Computed values

[PBEsol ΔSCF on r2SCAN+rVV10 geometries] amorphous SiO₂ with a surface OH density of 4.1 nm⁻², C atom (in C5H13O2Si; bonded to 2 H, C and Si) of the adsorbed product of the step O-H* + Si(nPr)(OMe)3 → O-Si(nPr)(OMe)2* + MeOH, adsorbed at an areal density of 0.69/nm² (remark: not checked against measurements; one small patch, and a learned potential made the glass; the surface is metastable, as it has a lower form; the product may have lower forms): core-level C 1s binding-energy shift (relative to C bonded to 2 H, C and Si in gaseous Si(nPr)(OMe)3) = 0.54 eV